First-principles data

MoSe<sub>2</sub> [P6<sub>3</sub>/mmc] by HSE => assured hole density-of-states effective mass (HSE06) 0.80 m₀, in-plane ⟨m<sub>h</sub>*⟩ (HSE06) 0.64 m₀